Q: What does DFT-HSE06 give for Pt on Si's site next to interstitial O in diamond cubic Si (Fd-3m) (charge -1, spin 1/2, about Cs symmetry, nucleus: Si with 4 Si at 2.36 to 2.37 Å, 5.92 Å from the atom with the most spin, mean of 2 alike) (remark: sensitive to the k-mesh)?
A: The Voronoi atomic spin population ρ is 0.034 electrons, the local s-channel spin population (PAW-sphere projection) is 0.004 electrons, the atomic p spin population ρ_p (PAW sphere) is 0.012 electrons and the integrated d spin density inside the atomic PAW sphere is 0.001 electrons.

Q: What does DFT-HSE06 give for As at the Si position adjacent to a Si-site vacancy in 4H-SiC (4H polytype, charge -1, spin 1, on the quasi-cubic site of Si and the quasi-cubic site of Si, about C1 symmetry, nucleus: Si with 4 C at 1.84 to 1.90 Å, 1.84 Å from the atom with the most spin)?
A: The Voronoi atomic spin population ρ is 0.017 electrons, the local s-channel spin population (PAW-sphere projection) is -0.003 electrons, the atomic p spin population ρ_p (PAW sphere) is -0.006 electrons and the integrated d spin density inside the atomic PAW sphere is 0.013 electrons.